Computed values

Q: What does MACE-MPA-0 (machine-learned potential) give for luzonite-type In3GaAs4 (P-43m)?
A: The lowest optical-branch frequency at the BZ center (negative for an imaginary mode) is 54.33 1/cm.

Task: estimate the PET-OMAD-S (machine-learned potential) result for La3SiI5 (P-1).
Answer: lowest optical-branch frequency at the BZ center (negative for an imaginary mode) 14.94 1/cm

Task: estimate the PET-OMat-S (machine-learned potential) result for Hf2TiVO8 (Pm).
Answer: lowest optical-branch frequency at the BZ center (negative for an imaginary mode) 21.77 1/cm

Task: estimate the SevenNet-0 (machine-learned potential) result for Pb3Zr2TiO9 (Amm2).
Answer: lowest optical-branch frequency at the BZ center (negative for an imaginary mode) -167.0 1/cm

Task: estimate the DFT-PBEsol result for ordered Sc0.75Al0.25N (P4/mmm) (+2.4% uniaxial strain along [110]).
Answer: lowest optical-branch frequency at the BZ center (negative for an imaginary mode) -216.2 1/cm

Task: estimate the DFT-r2SCAN result for ScInGa2O6 (P-3m1).
Answer: lowest optical-branch frequency at the BZ center (negative for an imaginary mode) 100.4 1/cm

Q: What does optB88-vdW give for LiCuClBr (P3m1)?
A: The lowest optical-branch frequency at the BZ center (negative for an imaginary mode) is 24.71 1/cm.

Task: estimate the PET-OMat-S (machine-learned potential) result for WHfO4 (Cmmm) (remark: doubtful: it relaxed to a cell whose proportions differ from the given one's by over 8%).
Answer: lowest optical-branch frequency at the BZ center (negative for an imaginary mode) -358.7 1/cm